Calculations on an ordered monolayer of the thiol C11H24S (R-SH → RS* + ½ H2, R = undecyl) on clean Cu(100) single-crystal surface (3.94 molecules/nm², 1 per cell) with rev-vdW-DF2 (remark: not checked against measurements; without the metal adatoms that real thiolates bind) yield a SAM formation energy per molecule vs the unfunctionalized surface and gas-phase precursor (negative if exothermic) of -2.30 eV and a monolayer formation energy per unit area from the uncoated surface and the gas (negative if favourable) of -9.1 eV/nm².
Calculations on an ordered monolayer of the carboxylic acid C9H18O2 (R-COOH → RCOO* + ½ H2, R = octyl) on clean Co(0001) single-crystal surface (5.44 molecules/nm², 2 per cell) with r2SCAN+rVV10 on rev-vdW-DF2 geometries (remark: not checked against measurements) yield a SAM formation energy per molecule vs the unfunctionalized surface and gas-phase precursor (negative if exothermic) of -1.69 eV and a work function Φ of the uncoated substrate of 5.13 eV.
Calculations on an ordered monolayer of the thiol C12H23F3S (R-SH → RS* + H*, R = 12,12,12-trifluorododecyl, H* on a surface anion) on pristine m-HfO2(-111) (2.29 molecules/nm², 1 per cell) with optB88-vdW on rev-vdW-DF2 geometries (remark: not checked against measurements) yield a SAM formation energy per molecule vs the unfunctionalized surface and gas-phase precursor (negative if exothermic) of -2.97 eV.
With r2SCAN+rVV10 on rev-vdW-DF2 geometries, we obtain for an ordered monolayer of the carboxylic acid C7H5F9O2 (R-COOH → RCOO* + H*, R = 1H,1H,2H,2H-perfluorohexyl, H* on a surface anion) on bare Cu2O(111) (2.15 molecules per nm², 2 per cell) (remark: not checked against measurements; a non-stoichiometric surface may be more stable; protons moved, so the layer isn't quite the equation's product; includes a rearrangement of the surface) a SAM formation energy per molecule vs the unfunctionalized surface and gas-phase precursor (negative if exothermic) of -2.13 eV.
Calculations on an ordered monolayer of the thiol C12H10S (R-SH → RS* + ½ H2, R = biphenyl-4-yl) on clean W(110) single-crystal surface (4.72 molecules/nm², 2 per cell) with rev-vdW-DF2 (remark: not checked against measurements) yield a SAM formation energy per molecule vs the unfunctionalized surface and gas-phase precursor (negative if exothermic) of -3.11 eV, a monolayer formation energy per unit area from the uncoated surface and the gas (negative if favourable) of -14.6 eV/nm² and a work function Φ of the uncoated substrate of 5.07 eV.
With rev-vdW-DF2, we obtain for an ordered monolayer of the thiol C6H6S (R-SH → RS* + H*, R = phenyl, H* on a surface anion) on pristine m-WO3(001) (3.69 molecules/nm², 2 per cell) (remark: not checked against measurements; protons moved, so the layer isn't quite the equation's product) a SAM formation energy per molecule vs the unfunctionalized surface and gas-phase precursor (negative if exothermic) of -1.11 eV and a monolayer formation energy per unit area from the uncoated surface and the gas (negative if favourable) of -4.1 eV/nm².
With r2SCAN+rVV10 on rev-vdW-DF2 geometries, we obtain for an ordered monolayer of the silanetriol C4H12O3Si (O-H* + R-Si(OH)3 → O-Si(OH)2R* + H2O, R = butyl) on α-cristobalite SiO2(101) (4.9 single silanols/nm²) (2.45 molecules/nm², 1 per cell) (remark: not checked against measurements; the silanes aren't cross-linked) a SAM formation energy per molecule vs the unfunctionalized surface and gas-phase precursor (negative if exothermic) of -1.12 eV.
With optB88-vdW on rev-vdW-DF2 geometries, we obtain for an ordered monolayer of the thiol C12H10S (R-SH → RS* + ½ H2, R = biphenyl-4-yl) on bare Ru(0001) (3.97 molecules per nm², 2 per cell) (remark: not checked against measurements) a SAM formation energy per molecule vs the unfunctionalized surface and gas-phase precursor (negative if exothermic) of -2.95 eV.
With rev-vdW-DF2, we obtain for an ordered monolayer of the thiol C11H24S (R-SH → RS* + ½ H2, R = undecyl) on clean Pt(111) single-crystal surface (5 molecules/nm², 1 per cell) (remark: not checked against measurements) a SAM formation energy per molecule vs the unfunctionalized surface and gas-phase precursor (negative if exothermic) of -2.26 eV, a monolayer formation energy per unit area from the uncoated surface and the gas (negative if favourable) of -11.3 eV/nm² and a work function Φ of the uncoated substrate of 5.98 eV.
With optB88-vdW on rev-vdW-DF2 geometries, we obtain for an ordered monolayer of the phosphonic acid C4H11O3P (R-PO(OH)2 → RPO3* + H2, R = butyl) on clean Mo(110) single-crystal surface (4.09 molecules/nm², 2 per cell) (remark: not checked against measurements) a SAM formation energy per molecule vs the unfunctionalized surface and gas-phase precursor (negative if exothermic) of -3.77 eV.
With r2SCAN+rVV10 on rev-vdW-DF2 geometries, we obtain for an ordered monolayer of the alkyne C10H18 (R-C≡CH → RCC* + ½ H2, R = octyl) on clean Au(111) single-crystal surface (4.58 molecules/nm², 1 per cell) (remark: not checked against measurements; without the herringbone reconstruction) a SAM formation energy per molecule vs the unfunctionalized surface and gas-phase precursor (negative if exothermic) of -0.50 eV and a work function Φ of the uncoated substrate of 5.25 eV.
With BEEF-vdW on rev-vdW-DF2 geometries, we obtain for an ordered monolayer of the phosphonic acid C12H27O3P (R-PO(OH)2 → RPO3H* + H*, R = dodecyl, H* on a surface anion) on bare rutile TiO2(110) (3.49 molecules per nm², 2 per cell) (remark: not checked against measurements; sensitive to the slab's thickness; protons moved, so the layer isn't quite the equation's product) a SAM formation energy per molecule vs the unfunctionalized surface and gas-phase precursor (negative if exothermic) of -2.50 eV.
With optB88-vdW on rev-vdW-DF2 geometries, we obtain for an ordered monolayer of the phosphonic acid C6H7O3P (R-PO(OH)2 → RPO3H* + ½ H2, R = phenyl) on clean TiN(100) (3.2 molecules/nm², 2 per cell) (remark: not checked against measurements) a SAM formation energy per molecule vs the unfunctionalized surface and gas-phase precursor (negative if exothermic) of -3.58 eV.
Calculations on an ordered monolayer of the alcohol C18H38O (R-OH → RO* + H*, R = octadecyl, H* on a surface anion) on clean alpha-Al2O3 (0001) (5.11 molecules/nm², 1 per cell) with rev-vdW-DF2 (remark: not checked against measurements) yield a SAM formation energy per molecule vs the unfunctionalized surface and gas-phase precursor (negative if exothermic) of -2.99 eV and a monolayer formation energy per unit area from the uncoated surface and the gas (negative if favourable) of -15.3 eV/nm².
With optB88-vdW on rev-vdW-DF2 geometries, we obtain for an ordered monolayer of the alkene C13H26 (Si-H* + R-CH=CH2 → Si-CH2CH2R*, R = undecyl) on Si(111):H (1 H per topmost Si) (5.21 molecules/nm², 2 per cell) (remark: not checked against measurements) a SAM formation energy per molecule vs the unfunctionalized surface and gas-phase precursor (negative if exothermic) of -2.02 eV.
With BEEF-vdW on rev-vdW-DF2 geometries, we obtain for an ordered monolayer of the thiol C12H26S (R-SH → RS* + ½ H2, R = dodecyl) on clean Ag(111) single-crystal surface (5.56 molecules/nm², 2 per cell) (remark: not checked against measurements; without the metal adatoms that real thiolates bind) a SAM formation energy per molecule vs the unfunctionalized surface and gas-phase precursor (negative if exothermic) of -1.01 eV.